Calculated properties

We ran ωB97M-V/SMD//B3LYP-D4 on the Si(NH2)3-NH2 + H3O⁺ acid hydrolysis reaction in water (Si–N cleavage, silicon nitride cluster model) (extra explicit waters: 3, etchant: 1 M, mechanism: associative) (remark: this method missed its lab check) and found that its ΔE_elec of the reactant complex vs. separated reactants is -93.2 kJ mol⁻¹, its electronic energy of the Si–O bond-forming first transition state with respect to the separated reactants is -79.6 kJ mol⁻¹, its electronic energy of adduct IM1 with respect to the separated reactants is -101.2 kJ mol⁻¹, its second-step (3 H transfers) transition-state electronic energy relative to the reactants at infinite separation is -84.8 kJ mol⁻¹, its E_el(INT2, adduct) − E_el(separated reactants) is -176.2 kJ mol⁻¹ and its third-step (Si–N bond scission) transition-state electronic energy relative to the reactants at infinite separation is -120.0 kJ mol⁻¹.
We ran ωB97M-V/SMD//B3LYP-D4 on the aqueous cleavage of the Si-F bond of Si(SiH3)3-F (a cluster model of silicon after a halogen's etch) by water (helped by NH3) (3 further explicit waters, etchant at 1 mol/L, associative path) (remark: this method missed its lab check) and found that its ΔE_elec of the reactant complex vs. separated reactants is -43.3 kJ mol⁻¹, its ΔE_elec of TS1 (Si–O formation, H transfer) vs. separated reactants is -30.9 kJ mol⁻¹, its electronic energy of the adduct intermediate relative to the separated reactants is -51.0 kJ mol⁻¹, its electronic energy ΔE of the second TS (rupture of the Si–F bond) measured from the separated reactants is -38.3 kJ mol⁻¹ and its electronic energy of the exit-channel complex relative to the separated-reactant asymptote is -63.8 kJ mol⁻¹.
When In-N bond breaking by H2O in the water-solvated InCl2(H2O)-NH2 cluster model of InN (model with 3 extra explicit waters, bond hydrolysis in pure water) is calculated with ωB97M-V/SMD//B3LYP-D4 (remark: this method missed its lab check; includes the metal's uptake of water; the metal may hold too few waters), the ΔE_elec of the reactant complex vs. separated reactants is -71.1 kJ mol⁻¹, the relative electronic energy of the In–N cleavage transition state (separated reactants as zero) is -15.4 kJ mol⁻¹ and the electronic energy of the exit-channel complex relative to the separated-reactant asymptote is -49.9 kJ mol⁻¹.
We ran ωB97M-V/SMD//B3LYP-D4 on the wet-etch reaction in which aqueous HF2⁻ breaks the Si-Si bond of silicon modeled as a Si(OH)3-SiH3 cluster (extra explicit waters: 4, etchant: 1 M, mechanism: associative) (remark: this method missed its lab check) and found that its ΔE_elec of the reactant complex vs. separated reactants is -57.1 kJ mol⁻¹, its electronic energy of the Si–F bond-forming first transition state with respect to the separated reactants is -26.2 kJ mol⁻¹, its electronic energy of the adduct intermediate relative to the separated reactants is -35.5 kJ mol⁻¹, its electronic energy of the second transition state relative to the separated reactants (Si-Si breaks and 3 H transfers) is -2.5 kJ/mol and its electronic energy of the exit-channel complex relative to the separated-reactant asymptote is -170.5 kJ mol⁻¹.
We ran ωB97M-V/SMD//B3LYP-D4 on the breaking of the W-O bond in a cluster model of WO3, WO2(OH)-OWO2OH, on reaction with HBr in the aqueous phase (with 3 extra waters treated explicitly, 1 mol L⁻¹ preassembled etchant, metal first coordinates the incoming group) (remark: this method missed its lab check; includes the metal's uptake of water; the metal may hold too few waters; forms with a further bridge, which can be much lower, were left out) and found that its ΔE_elec of the reactant complex vs. separated reactants is -85.7 kJ mol⁻¹, its electronic energy of the W–Br bond-forming first transition state with respect to the separated reactants is -46.2 kJ mol⁻¹, its electronic energy of the intermediate (bond intact, new non-water ligand on the metal) relative to separated reactants is -95.7 kJ mol⁻¹, its electronic energy ΔE of the second TS (rupture of the W–O bond) measured from the separated reactants is -61.7 kJ mol⁻¹ and its electronic energy of the exit-channel complex relative to the separated-reactant asymptote is -79.9 kJ mol⁻¹.
When the aqueous oxidation of the Si-Si bond of Si(BH3⁻)(SiH3)(OH)-SiH3 (a cluster model of silicon with boron) by H2O2 (3 additional explicit water molecules, 1 M etchant, single-step oxidation) is calculated with ωB97M-V/SMD//B3LYP-D4 (remark: this method missed its lab check), the ΔE_elec of the reactant complex vs. separated reactants is -39.4 kJ mol⁻¹, the electronic energy of the transition state relative to the separated reactants (2 Si-O bonds form, Si-Si breaks, O-O breaks and 5 H transfers) is 74.8 kJ/mol and the electronic energy of the exit-channel complex relative to the separated-reactant asymptote is -570.5 kJ mol⁻¹.
We ran ωB97M-V/SMD//B3LYP-D4 on the aqueous cleavage of the Ga-N bond of Ga(OH)2(H2O)-NHGa(OH)2(H2O) (a cluster model of GaN) by oxalic acid (plus 3 explicit H2O, etchant conc. 1 M, route beginning with attachment of the incoming group to the metal) (remark: this method missed its lab check; includes the metal's uptake of water; the metal may hold too few waters; forms with a further bridge, which can be much lower, were left out) and found that its ΔE_elec of the reactant complex vs. separated reactants is -84.8 kJ mol⁻¹, its ΔE_elec of Int1 (incoming non-aqua ligand coordinated to the metal, bond not yet cleaved) relative to infinitely separated reactants is -106.4 kJ mol⁻¹, its electronic energy of TS2 (Ga–O bond formation) relative to separated reactants is -100.5 kJ mol⁻¹, its electronic energy, with respect to the isolated reactants, of the second intermediate with the bond unbroken and a new group other than H2O bound to the metal centre is -144.9 kJ mol⁻¹ and its electronic energy of the exit-channel complex relative to the separated-reactant asymptote is -165.3 kJ mol⁻¹.
When the aqueous cleavage of the P-O bond of PO(OH)2-OPO(OH)2 (a cluster model of phosphosilicate glass) by F⁻ (extra explicit waters: 3, etchant: 1 M, mechanism: associative) is calculated with ωB97M-V/SMD//B3LYP-D4 (remark: this method missed its lab check), the ΔE_elec of the reactant complex vs. separated reactants is -131.1 kJ mol⁻¹, the ΔE_elec of TS1 (P–F formation, H transfer) vs. separated reactants is -51.6 kJ mol⁻¹, the electronic energy of the adduct intermediate relative to the separated reactants is -80.3 kJ mol⁻¹, the electronic energy of TS2 (P–O bond cleavage and 2 H transfers) relative to separated reactants is -74.7 kJ mol⁻¹ and the electronic energy of the exit-channel complex relative to the separated-reactant asymptote is -156.2 kJ mol⁻¹.
We ran ωB97M-V/SMD//B3LYP-D4 on the aqueous Sn(OH)3-OSn(OH)3 + OH⁻ reaction (Sn–O cleavage, SnO2 cluster model) (explicit solvation by 6 extra waters, 1 molar etchant, hydrolytic mechanism) (remark: this method missed its lab check; includes the metal's uptake of water; the metal may hold too few waters; forms with a further bridge, which can be much lower, were left out) and found that its ΔE_elec of the reactant complex vs. separated reactants is -264.1 kJ mol⁻¹, its relative electronic energy of the Sn–O cleavage transition state (separated reactants as zero) is -213.7 kJ mol⁻¹ and its electronic energy of the exit-channel complex relative to the separated-reactant asymptote is -215.4 kJ mol⁻¹.
When the aqueous cleavage of the Sn-O bond of Sn(OH)3-OZn(OH)(H2O)2 (a cluster model of an oxide of In, Ga, Zn or Sn, such as IGZO or ITO) by HF2⁻ (plus 3 explicit H2O, etchant conc. 1 M, route beginning with attachment of the incoming group to the metal) is calculated with ωB97M-V/SMD//B3LYP-D4 (remark: this method missed its lab check; includes the metal's uptake of water; the metal may hold too few waters; forms with a further bridge, which can be much lower, were left out), the ΔE_elec of the reactant complex vs. separated reactants is -160.4 kJ mol⁻¹, the electronic energy of the Sn–F bond-forming first transition state with respect to the separated reactants is -152.7 kJ mol⁻¹, the ΔE_elec of Int1 (incoming non-aqua ligand coordinated to the metal, bond not yet cleaved) relative to infinitely separated reactants is -197.7 kJ mol⁻¹, the second-step (H transfer) transition-state electronic energy relative to the reactants at infinite separation is -153.1 kJ mol⁻¹, the electronic energy, with respect to the isolated reactants, of the second intermediate with the bond unbroken and a new group other than H2O bound to the metal centre is -157.7 kJ mol⁻¹ and the third-step (Sn–O bond scission) transition-state electronic energy relative to the reactants at infinite separation is -146.7 kJ mol⁻¹.
We ran ωB97M-V/SMD//B3LYP-D4 on Si nitride Si-N bond cleavage by H2F3⁻ (Si(OH)3-NHSiH3 cluster, aqueous phase) (extra explicit waters: 3, etchant: 1 M, mechanism: associative) (remark: this method missed its lab check) and found that its ΔE_elec of the reactant complex vs. separated reactants is -56.1 kJ mol⁻¹, its electronic energy of the Si–F bond-forming first transition state with respect to the separated reactants is -28.7 kJ mol⁻¹, its electronic energy of the adduct intermediate relative to the separated reactants is -94.9 kJ mol⁻¹, its electronic energy ΔE of the second TS (rupture of the Si–N bond) measured from the separated reactants is -86.9 kJ mol⁻¹ and its electronic energy of the exit-channel complex relative to the separated-reactant asymptote is -123.5 kJ mol⁻¹.
When the aqueous oxidation of the Si-Si bond of Si(SiH3)(CH3)(OH)-SiH3 (a cluster model of silicon with carbon) by H2O2 (microsolvated by 3 additional H2O, c(etchant) = 1 mol/L, oxidation in multiple steps) is calculated with ωB97M-V/SMD//B3LYP-D4 (remark: this method missed its lab check), the ΔE_elec of the reactant complex vs. separated reactants is -31.2 kJ mol⁻¹, the electronic energy of the first saddle point (Si–O bond making with 2 H transfers) relative to the separated-reactant asymptote is 46.7 kJ mol⁻¹, the electronic energy of the adduct intermediate relative to the separated reactants is 39.7 kJ mol⁻¹, the electronic energy of the second transition state relative to the separated reactants (Si-O forms, Si-Si breaks, O-O breaks and 2 H transfers) is 59.1 kJ/mol and the electronic energy of the exit-channel complex relative to the separated-reactant asymptote is -578.1 kJ mol⁻¹.
We ran ωB97M-V/SMD//B3LYP-D4 on the cleavage of the Si–N bond of Si(OH)2-NH in cyclic Si(OH)2NH(SiH2NH)3, a cluster model for silicon nitride, by aqueous OH⁻ (extra explicit waters: 3, etchant: 1 M, mechanism: associative) (remark: this method missed its lab check) and found that its ΔE_elec of the reactant complex vs. separated reactants is -81.3 kJ mol⁻¹, its ΔE_elec of TS1 (Si–O formation, H transfer) vs. separated reactants is -26.0 kJ mol⁻¹, its electronic energy of adduct IM1 with respect to the separated reactants is -82.4 kJ mol⁻¹, its second-step (H transfer) transition-state electronic energy relative to the reactants at infinite separation is -23.2 kJ mol⁻¹, its E_el(INT2, adduct) − E_el(separated reactants) is -28.4 kJ mol⁻¹ and its electronic energy of the third transition state relative to the separated reactants (Si-N breaks and 2 H transfers) is -19.1 kJ/mol.
We ran ωB97M-V/SMD//B3LYP-D4 on the aqueous Si(OH)3-OSiF3 + HF2⁻ reaction (Si–O cleavage, SiO2 cluster model) (extra explicit waters: 3, etchant: 1 M, mechanism: associative) (remark: this method missed its lab check) and found that its ΔE_elec of the reactant complex vs. separated reactants is -63.9 kJ mol⁻¹, its electronic energy of the Si–F bond-forming first transition state with respect to the separated reactants is -41.9 kJ mol⁻¹, its electronic energy of the adduct intermediate relative to the separated reactants is -70.6 kJ mol⁻¹, its electronic energy of TS2 (Si-O bond cleavage and H transfer) relative to the separated reactants is -45.7 kJ mol⁻¹ and its electronic energy of the exit-channel complex relative to the separated-reactant asymptote is -71.9 kJ mol⁻¹.
When the aqueous oxidation of the Si-Si bond of Si(SiH3)(OH)2-SiH3 (a cluster model of silicon) by H2O2 with HF (3 further explicit waters, etchant at 1 mol/L, its parts already together, multistep oxidation) is calculated with ωB97M-V/SMD//B3LYP-D4 (remark: this method missed its lab check), the ΔE_elec of the reactant complex vs. separated reactants is -43.0 kJ mol⁻¹, the ΔE_elec of TS1 (Si–O formation, H transfer) vs. separated reactants is 15.2 kJ mol⁻¹, the electronic energy of the adduct intermediate relative to the separated reactants is 6.9 kJ mol⁻¹, the electronic energy of the second transition state relative to the separated reactants (Si-O forms, Si-Si breaks, O-O breaks and 2 H transfers) is 34.8 kJ/mol and the electronic energy of the exit-channel complex relative to the separated-reactant asymptote is -594.8 kJ mol⁻¹.
When the aqueous cleavage of the Si-Si bond of Si(BH3⁻)(SiH3)(OH)-SiH3 (a cluster model of silicon with boron) by HF2⁻ (3 further explicit waters, etchant at 1 mol/L, direct path with no adduct) is calculated with ωB97M-V/SMD//B3LYP-D4 (remark: this method missed its lab check; continuum solvation is poor at so high a charge), the ΔE_elec of the reactant complex vs. separated reactants is -34.5 kJ mol⁻¹, the electronic energy of the first transition state relative to the separated reactants (Si-F forms and Si-Si breaks) is 26.1 kJ/mol, the ΔE_el(INT, bond cleaved, new group on the central atom) vs. separated reactants is 4.1 kJ mol⁻¹, the second-step (3 H transfers) transition-state electronic energy relative to the reactants at infinite separation is 19.7 kJ mol⁻¹ and the electronic energy of the exit-channel complex relative to the separated-reactant asymptote is -135.1 kJ mol⁻¹.